First-principles data

freestanding (101)-oriented Hf$_{0.5}$Zr$_{0.5}$O$_{2}$ thin film 8 cation layers thick, cut from the ferroelectric orthorhombic Pca2_1 phase, polar axis c, Hf and Zr in alternate planes, with 1 H2O taken up on each face per 37 Å² cell by r2SCAN+rVV10 (remark: not checked against measurements; it may have no barrier to the lower form; only metastable) => relative change in interlayer spacing from the bulk value for cation layers 1 and 2 (layer 1 at the positive face of the polarisation) -17.2 %, relative change in interlayer spacing from the bulk value for cation layers 2 and 3 (layer 1 at the positive face of the polarisation) 7.1 %, relative change in interlayer spacing from the bulk value for cation layers 3 and 4 (layer 1 at the positive face of the polarisation) -1.6 %, relative change in interlayer spacing from the bulk value for cation layers 4 and 5 (layer 1 at the positive face of the polarisation) 2.1 %, relative change in interlayer spacing from the bulk value for cation layers 5 and 6 (layer 1 at the positive face of the polarisation) 1.1 %, relative change in interlayer spacing from the bulk value for cation layers 6 and 7 (layer 1 at the positive face of the polarisation) 4.7 %
the reaction Ru(CO)4* → Ru(CO)3* + CO* on Ru/Si-terminated CsCl-type RuSi(110) by harmonic transition-state theory on rev-vdW-DF2 (remark: this method missed its lab check on barriers; an earlier saddle may be higher; it probably has a faster way to split; no saddle was found on the path) => decadic logarithm of the forward rate coefficient in s⁻¹ at 200 °C 9.9, decadic logarithm of the forward rate coefficient in s⁻¹ at 300 °C 10.6, decadic logarithm of the forward rate coefficient in s⁻¹ at 400 °C 11.0, log10 of the reverse rate constant in s⁻¹ at 300 °C, per site at unit coverages 6.9, base-10 logarithm of the reactive sticking coefficient at 300 °C 0.0
RuAl$_{2}$ in I4/mmm, r2SCAN structure by r2SCAN + Boltzmann transport with a constant mean free path (remark: not checked against measurements; its Fermi surface is small, so slight doping could change this greatly; it has a gap, or nearly one, in some functional, so may be no metal) => orbital magnetoresistance with the field perpendicular to the current (three-axis average, field × mean free path = 100 T nm) 4.0 %, orbital magnetoresistance with the field perpendicular to the current (three-axis average, field × mean free path = 1000 T nm) 280 %, relative resistivity change from orbital motion in a longitudinal magnetic field, averaged over three axes at Bℓ = 100 T nm 0.24 %, relative resistivity change from orbital motion in a longitudinal magnetic field, averaged over three axes at Bℓ = 1000 T nm 3.9 %
gaseous GeF4(NMe3)⁻, doublet, anion of: tetrafluoro(trimethylamine)germanium by ωB97X-D3(BJ) => distance from the Ge centre to the nearest ligand F atom 1.785 Å, longest center-to-ligand Ge–F distance 1.865 Å, Ge–N separation 2.627 Å, minimum F-Ge-F angle 93 °, θ$_{max}$(F–Ge–F) 166 °, F-Ge-N bond angle (min.) 79 °
InGaZnO$_{4}$ in P2/m, nearest-neighbor Sn$_\text{Ga}$–O$_\text{i}$ pair, Ga and Zn ordered in rows, charge 0, spin 1/2, about C1 symmetry, nucleus: Zn with 5 O at 1.94 to 2.14 Å, 2.14 Å from the atom with the most spin, mean of 2 alike by PBEsol on HSE06 geometries (remark: this charge is never the stable one; the sign means little, as η is near 1) => zinc-67 nuclear quadrupole coupling constant (NQCC) -16.6 MHz
a-In–Ga–Zn–O with cation ratio In:Ga:Zn = 2:1:1, O atom (bonded to 2 In and 1 Ga; to 3 In and 1 Ga without the defect; 3.90 Å from the defect) at interstitial H (charge -1; as H on metal; nearest metals In at 1.7 Å, Zn at 2.3 Å, Ga at 3.0 Å, In at 3.4 Å and In at 3.4 Å) by r2SCAN (remark: not checked against measurements; a learned potential made the glass; usually not the lowest form at this charge; without the cell's charged background, about 0.2 eV higher per unit of positive charge; with the core hole its sign may differ) => O 1s binding energy shift in the initial-state approximation, relative to the O mean in the pristine film -0.42 eV, O 1s binding energy shift in the initial-state approximation, relative to the same atom without the defect -0.47 eV
Si(100)-2×1:H, with a single H on every dimer atom, reaction Si-H* + AsH3 → Si-AsH2* + H2, 1.18 nm² cell, gas at 10 Pa by transition-state theory on ωB97M-V//r2SCAN+rVV10 (remark: r2SCAN+rVV10 missed its lab check on sticking probabilities; with estimated vibrations) => log10(k/s⁻¹) from the adsorbed state at 250 °C -10.9
an isolated pair of neutral Ga and Bi atoms, lowest electronic state found, head-on collision, by centre-of-mass energy by scalar-relativistic PBE0 (remark: not checked against measurements; lacks spin-orbit coupling, which matters here) => minimum interatomic separation R$_{min}$ in a collision at 1 eV 2.021 Å, minimum interatomic separation R$_{min}$ in a collision at 3 eV 1.890 Å, minimum interatomic separation R$_{min}$ in a collision at 10 eV 1.671 Å, minimum interatomic separation R$_{min}$ in a collision at 30 eV 1.433 Å, minimum interatomic separation R$_{min}$ in a collision at 100 eV 1.164 Å
β-Si$_{3}$N$_{4}$(0001) with 6.0 NH$_{2}$/nm² and 6.0 NH/nm², band of the symmetric N-H stretch of hydrogen-bonded NH2 bonded to Si (the higher in wavenumber of 2 such; 2 modes per cell) at the reacting site after the step N-MoF5* + NH3 → N-MoF4(NH2)* + HF (earlier: MoF6 binds at N-H and loses F as HF; one surface proton had also moved), 1.5 nm² cell by PBEsol (remark: not checked against measurements; the product may have lower forms) => out-of-plane IR intensity per cell 12 km/mol
borophosphosilicate glass (BPSG) with 3 B and 2 P atoms per 14 Si atoms (Si$_{28}$B$_{6}$P$_{4}$O$_{75}$ cell), reaction P=O + H2O → P(OH)-OH of one molecule with one P=O bond, at one 1.46 Å bond picked for a low transition state, with the attacked P bonded to 4 O, and the double bond's O to 1 P, with the molecule beside it, before it reacts by r2SCAN+rVV10 (remark: the glass is a bond-switching model) => Bader charge on P at the site of attack 3.75 e, atoms-in-molecules (AIM) charge of the double bond's oxygen -1.47 e, net atomic charge of the molecule's O from Bader analysis -1.31 e, atoms-in-molecules (AIM) net charge of the transferred hydrogen 0.68 e
gas-phase reaction InCl2(NHMe) → InHCl2 + HN=CH2 by transition-state theory on CCSD(T)//PBE0-D3(BJ) (remark: not checked against measurements) => log10 of the high-pressure-limit unimolecular rate constant k∞ in s⁻¹ at 200 °C -6.0, log10 of the high-pressure-limit unimolecular rate constant k∞ in s⁻¹ at 300 °C -2.6, log10 of the high-pressure-limit unimolecular rate constant k∞ in s⁻¹ at 400 °C -0.3
an isolated pair of neutral Sr and Tc atoms, lowest electronic state found, positive if the Tc end is positive by scalar-relativistic r2SCAN => electric dipole moment μ(r = 0.7 Å) 0.08 D, electric dipole moment μ(r = 0.8 Å) -0.56 D, electric dipole moment μ(r = 0.9 Å) -0.38 D, electric dipole moment μ(r = 1 Å) 0.18 D, electric dipole moment μ(r = 1.1 Å) 0.27 D, electric dipole moment μ(r = 1.2 Å) 0.31 D
Pca2₁ ZrO$_{2}$ with 6.25% Ce on the cation sites, (001) film at -1% biaxial strain, one quasi-random Zr30Ce2O64 cell, lowest unconstrained path found for polarization reversal in 32 formula units by HSE06 on r2SCAN+rVV10 geometries => calculated band-gap energy (at the transition state) 4.13 eV
N dangling bond (backed by three Si) with added H near the interface of Si3N4 on Si(111), 5.1 Å into the amorphous Si3N4 from interface 1 by HSE06 (remark: one site in one model; shallow levels aren't counted; a lower structure may be missing) => charge state stable for all Fermi levels in the Si band gap 0.00 e
gas-phase protolysis RuCp2 + HCOOH → Ru(HCOO)Cp + CpH by PBE0-D3(BJ)//ωB97X-D3(BJ) (remark: the same calculation in ωB97M-V missed its lab check on transition metals' reaction enthalpies) => heat of reaction ΔH at 298 K 204.1 kJ mol⁻¹
Σ29 (520)[001] symmetric tilt grain boundary in fluorite NiSi2 by RPBE (remark: not checked against measurements; a lower structure may exist; may depend on the cell's size) => work of separation (W$_{sep}$) 1.52 J/m2
substitutional N at the O site in amorphous Ga$_{2}$O$_{3}$, mean over sites by r2SCAN (remark: a learned potential made the glass; not checked against measurements, and a related check on crystals missed; a single hole may be bound too weakly) => donor level (+/0) below E$_{c}$ 1.50 eV, acceptor level (0/-) below E$_{c}$ 1.18 eV, donor level (+/0) above E$_{v}$ 0.89 eV, acceptor level (0/-) above E$_{v}$ 1.22 eV
splitting of CH$_{2}$C(O)CHC(C)O* into co-products CH$_{2}$C(CH)O* and CCO* on the (0001) face of ruthenium by r2SCAN+rVV10//rev-vdW-DF2 (remark: the same calculation in rev-vdW-DF2 missed its lab check) => E$_{TS}$ − E$_{IS}$, with the adsorbed reactant as initial state 1.06 eV
amorphous HfO$_{2}$ with 6.7 OH/nm², reaction O-H* + SiMe3(OMe) → O-SiMe3* + MeOH (SiMe3(OMe) = methoxytrimethylsilane), 1.19 nm² cell, gas at 10 Pa by transition-state theory on ωB97M-V//r2SCAN+rVV10 (remark: r2SCAN+rVV10 missed its lab check on sticking probabilities; one patch of a glass that a learned potential made) => Arrhenius activation energy for reaction from the adsorbed state (250 °C) 1.12 eV, log10(k/s⁻¹) from the adsorbed state at 250 °C 1.0, log10(k_−1/s⁻¹) for the reverse step at 250 °C 3.5, log10 of the reaction probability per impingement at T = 250 °C -5.3
one W atom on free-standing monolayer 1H-WSe2 with a vacancy of one W and three of its Se neighbours (cut from the upper face) by RPBE on r2SCAN+rVV10 geometries (remark: not checked against measurements; a trap on the path costs more to leave; from below, a trap on the path costs more to leave; leaving the opening costs more) => ΔE‡ for downward passage through the sheet, relative to the landing site on the upper face 0.75 eV, E$_{b}$(bottom→top) through the sheet, referenced to the landing site 0.07 eV
a-In–Ga–Zn–O with cation ratio In:Ga:Zn = 2:2:1, O atom (bonded to 1 In and 2 Ga; 3.50 Å from the defect) at interstitial H (charge +1; as a hydroxyl; nearest metals Ga at 2.3 Å, Zn at 2.6 Å, Ga at 2.9 Å, In at 3.1 Å and Ga at 3.2 Å) by r2SCAN (remark: not checked against measurements; a learned potential made the glass; includes a lasting rearrangement of the glass; without the cell's charged background, about 0.2 eV higher per unit of positive charge; with the core hole its sign may differ) => O 1s binding energy shift in the initial-state approximation, relative to the O mean in the pristine film 0.54 eV, O 1s binding energy shift in the initial-state approximation, relative to the same atom without the defect 0.37 eV
freestanding anatase-phase (I41/amd) TiO$_{2}$ nanosheet with (101) faces and 4 cation layers, at +2% biaxial strain, bare by PBEsol on r2SCAN+rVV10 geometries (remark: not checked against measurements; these methods wrongly put other TiO2 phases below rutile) => energy relative to the bulk rutile (P42/mnm) phase without strain 158.1 meV per cation, energy of the equally strained crystal that it was cut from relative to the bulk rutile (P42/mnm) phase without strain -39.9 meV per cation
cleavage of oxygen from surface-bound MoOI, with MoI and O both staying adsorbed, on tetragonal MoSi$_{2}$(112) terminated by silicon by rev-vdW-DF2 => d(Mo–O) at the transition state for the bond being cleaved 2.26 Å, modulus of the imaginary harmonic frequency of the transition structure on a rigid slab 102 1/cm, Q$_{ads}$^TS (Bader, net) -1.25 e, change in forward activation energy on including zero-point energy -0.02 eV
α-quartz SiO$_{2}$(0001) with a geminal silanol surface concentration of 9.7 × 10¹⁴ cm⁻², Al atom (bonded to O and 2 C, and to O of the surface) of intact adsorbed AlMe2(OiPr), coverage 0.70 per nm² by HSE06 ΔSCF on r2SCAN+rVV10 geometries (remark: its lab check passed, but had no case like this; its calibration, in a metal, may not carry over) => Al 2p3/2 binding energy (referenced to the vacuum level of the adsorbate-free surface, calibrated to one measured line) 78.50 eV
metal-insulator-metal structure with W(110) electrodes and an amorphous HfO$_{2}$ dielectric, W atom (bonded to 1 O at 2.18 Å, 10 W at 2.65 to 3.22 Å and 1 Hf at 3.69 Å; in the electrode's outer plane) in a stack by PBEsol ΔSCF on r2SCAN geometries (remark: atoms' shifts narrowly missed their lab check; one small model of the interface; the stack has a lower, rebuilt form) => W 4f7/2 XPS peak position in binding energy (E$_{F}$ = 0, calibrated to one measured peak) 31.26 eV, W 4f chemical shift from the mean binding energy in the electrode interior 0.12 eV, initial-state shift ΔE$_{B}$ of the W 4f level relative to its mean in the interior of the electrode 0.22 eV, W 4f BE shift due to final-state effects, relative to the mean BE inside the electrode -0.10 eV
gaseous Pt(OAc), name: (acetato)platinum by ωB97X-D3(BJ) => distance from the platinum centre to a ligand oxygen atom 2.155 Å, O–Pt–O angle 61 °
InCl(OH$_{2}$)⁺ formation from gas-phase InCl$_{2}$(OH$_{2}$) (e⁻ + InCl$_{2}$(OH$_{2}$) → InCl(OH$_{2}$)⁺ + Cl + 2e⁻) by r2SCAN-D4//ωB97X-D3(BJ) (remark: not checked against measurements) => 0 K thermochemical threshold energy 10.77 eV
clean GaP(110), reaction AsH3(g) → AsH2* + H* (dissociative adsorption; AsH2 goes to the Ga atom and H to the P atom) at two bonded surface atoms (bare Ga and bare P), 1.25 nm² cell by r2SCAN+rVV10 (remark: this method missed its lab check on barriers) => activation energy from the adsorbed state 1.08 eV, barrier height measured from the separated reactants 0.36 eV, barrier ΔE‡ to the back reaction 1.39 eV
hydroxylated monoclinic ZrO2(-111), with 4.5 bridging OH per nm², C atom (in CH3O3S; bonded to 3 H and S) of the adsorbed product of the step OH* + MeSO3H → O3SMe* + H2O, coverage 0.75 per nm² by HSE06 ΔSCF on r2SCAN+rVV10 geometries (remark: not checked against measurements; the product may have lower forms) => C 1s core-level shift relative to C bonded to 3 H and S in gas-phase MeSO3H -1.03 eV
wurtzite GaN in P63mc, interstitial F, charge -1, no free-carrier scattering, averaged over directions by r2SCAN + T-matrix and Boltzmann transport (remark: this method missed its lab check on dopants that give free carriers; the defect's scattering is probably a little low) => threshold defect concentration (10% decrease in lattice thermal conductivity κ$_{lat}$, 300 K) 1.9e+19 cm⁻³, threshold defect concentration (50% decrease in lattice thermal conductivity κ$_{lat}$, 300 K) 2.6e+20 cm⁻³
TiCl$_{4}$(ads) → TiCl$_{3}$(ads) + Cl(ads) on TiN(100) with mixed N/Ti termination by RPBE//rev-vdW-DF2 (remark: this method puts whole depositions too far uphill) => reaction energy relative to isolated adsorbed species, without coadsorbate interactions 0.67 eV
bare (110) face of tungsten, reaction MoCl5 → MoCl4* + Cl* at a full inhibitor layer of benzaldehyde (bound by benzaldehyde → C7H5O* + ½ H2; 2.0 per nm²), 1.48 nm² cell, gas at 10 Pa by transition-state theory on rev-vdW-DF2//r2SCAN+rVV10 (remark: not checked against measurements; an unconfirmed saddle; other bonds change too; the inhibitors move aside, over an unknown barrier; the product can fall back, so it assumes a further step that takes 1 s; with estimated vibrations) => base-10 logarithm of the per-site net rate in s⁻¹ at 250 °C, assuming no competing reactions -9.4, base-10 logarithm of the per-site net rate in s⁻¹ at 400 °C, assuming no competing reactions -8.8, base-10 logarithm of the per-site net rate in s⁻¹ at 550 °C, assuming no competing reactions -9.7